DFT-PBEsol run on TaWN2 [No. 25], (010) in-plane biaxial strain of -0.5% finished: lowest zone-center optical phonon frequency (negative if imaginary) = 147.7 cm^-1